{"formula": "ordered Ga0.75Al0.25Te0.25Se0.75", "sg": "P3m1", "case": "neutral Se monovacancy (site 1 of 6), 64-atom cell, from the pure elements", "xc": "r²SCAN+D3(BJ)", "remark": "doubtful: the cell, or its vacuum, may be too small for this result", "defect formation energy [eV]": 2.83}
{"formula": "Ge7Si9", "sg": "Cm", "case": "neutral Si vacancy (site 3 of 9), 48-atom cell, Si-rich", "xc": "DFT-HSE06", "remark": "doubtful: it includes the strain energy of another functional's geometry", "defect formation energy [eV]": 3.96}
{"formula": "In3NiPt2La3", "sg": "P31m", "case": "neutral Pt monovacancy, 27-atom cell, from the pure elements", "xc": "DFT-r2SCAN", "defect formation energy [eV]": 2.39}
{"formula": "BaCa", "sg": "R-3m", "case": "neutral N interstitial, 32-atom cell, Ca-rich", "xc": "DFT-r2SCAN", "defect formation energy [eV]": -1.96}
{"formula": "Nb3W4Mo", "sg": "P4/mmm", "case": "neutral W-on-Nb antisite (site 1 of 2), 32-atom cell, from the pure elements", "xc": "DFT-HSE06", "remark": "doubtful: it includes the strain energy of another functional's geometry", "defect formation energy [eV]": -0.07}
{"formula": "Mo2Se3Te", "sg": "Pm", "case": "neutral Mo vacancy (next to 2 Mo, 5 Se and 1 Te), 24-atom cell, from the pure elements", "xc": "rVV10", "defect formation energy [eV]": 2.46}
{"formula": "Ti2NbC3", "sg": "P-3m1", "case": "neutral C monovacancy (next to 3 Nb and 3 Ti), 24-atom cell, from the pure elements", "xc": "DFT-r2SCAN", "defect formation energy [eV]": 0.97}
{"formula": "BaCaZn2Sn2", "sg": "P-3m1", "case": "neutral Ba vacancy, 24-atom cell, from the pure elements", "xc": "r²SCAN+SOC", "defect formation energy [eV]": 3.42}